Calculated properties

According to r2SCAN meta-GGA, a Ga atom (bonded to 4 O; 3.61 Å from the defect) at an O vacancy (charge +2; the missing O was bonded to 2 In, 1 Ga and 1 Zn; nearest metals In at 2.1 Å, Ga at 2.2 Å, Zn at 2.5 Å, Zn at 3.6 Å and In at 3.6 Å) in In-Ga-Zn oxide (amorphous, 1:3:2 metal atomic ratio) (remark: not checked against measurements; a learned potential made the glass; without the cell's charged background, about 0.2 eV higher per unit of positive charge; with the core hole its sign may differ) has an initial-state Ga 1s binding-energy shift (relative to its element's mean in the defect-free film) of 0.23 eV and an initial-state Ga 1s binding-energy shift (relative to the same atom without the defect) of 0.05 eV.